tetragonal strontium titanium ruthenium oxide (Sr2TiRuO6) (space group I4/m), (001) biaxial strain, ε = +1% by PBE → out-of-plane strain ε⊥ for the (001) orientation -0.689 %